First-principles data

We ran r2SCAN meta-GGA on a substrate-free layer, 2.2 nm thick, parallel to the (111) plane of Rh (space group Fm3̄m, no. 225) (10 ML thick) (remark: magnetic here, unlike the bulk, perhaps spuriously; functionals differ widely on its moments) and found that its g(E_F), electronic density of states per atom at the Fermi level is 1.34 states/(eV atom).

We ran r2SCAN on PBEsol geometries on randomly distributed substitutional Al on Ta sites in tantalum nitride TaN (space group Fm3̄m, no. 225) (Ta-site fraction 6%, overall site fraction 2.9/100) (remark: the perfect host distorts too) and found that its g(E_F), electronic density of states per atom at the Fermi level is 0.29 states/(eV atom).

We ran RPBE on rescaled r2SCAN geometries on a substrate-free layer, 1.7 nm thick, parallel to the (001) plane of titanium silicide TiSi₂ (space group Fddd, no. 70) (8-atomic-layer slab with an ordered overlayer of 5.1 H atoms per nm² adsorbed on its upper surface, axes chosen so that a < b < c) and found that its DOS(E_F) normalised by the number of atoms in the conductor is 0.440 states/(eV atom).

We ran r2SCAN meta-GGA on a substrate-free layer, 0.84 nm thick, parallel to the (001) plane of nickel silicide NiSi (space group Pnma, no. 62) (12 atomic layers, Si termination top and bottom, bulk-truncated d_12(Si–Ni) = 0.59 Å) (remark: a slightly lower magnetic state may exist) and found that its g(E_F), electronic density of states per atom at the Fermi level is 0.503 states/(eV atom).

When amorphous-phase Ta₄₅Si₃₀N₂₅ (melt-quench model) is calculated with LDA on PBEsol geometries (remark: a learned potential made the glass), the electronic DOS N(ε_F) per atom is 0.40 states/(eV atom).

When C atoms randomly occupying interstitial sites in Cu (space group Fm3̄m, no. 225) (12.0 for every 100 atomic sites of the perfect crystal) is calculated with r2SCAN on PBEsol geometries, the g(E_F), electronic density of states per atom at the Fermi level is 0.30 states/(eV atom).

We ran LDA on PBEsol geometries on randomly placed Si atoms on Ni sites in Ni2Si (space group Pnma) (12.0 per 100 lattice sites, or 18% of the Ni sites) (remark: many defects may have changed form on relaxing; a cell changed shape, which a film might not allow) and found that its g(E_F), electronic density of states per atom at the Fermi level is 0.41 states/(eV atom).

When randomly distributed substitutional Al on Hf sites in hafnium nitride HfN (space group Fm3̄m, no. 225) (Hf-site fraction 6%, overall site fraction 2.9/100) is calculated with DFT (PBEsol), the g(E_F), electronic density of states per atom at the Fermi level is 0.30 states/(eV atom).